First-principles data

RhNbSi (Pnma), point defect Pt_Rh, substitution level 1/8 by r2SCAN -> density of states within about 0.4 eV of the Fermi energy 0.376 states/eV per atom
Ni3ScB2 (Imma), neutral point defect Ni_Sc, 36-atom supercell, elemental reference states by HSE06 (remark: doubtful: it includes the strain energy of another functional's geometry) -> E_f 1.7 eV
Zn3N2 (Ia-3), Ge substituting for N (site 1 of 2), 1 in 16 by PBEsol -> net magnetic moment of the simulation cell (spin only) 0.933 Bohr magnetons, maximum spin magnetic moment on a single atom 0.201 Bohr magnetons
Sn2CaBaO6 (Pmn21), neutral point defect V_O (site 1 of 4), simulation box of 40 atoms by HSE06 -> computed widest gap in the density of states around EF 1.755 eV, computed E_gap (HOMO-LUMO) 1.438 eV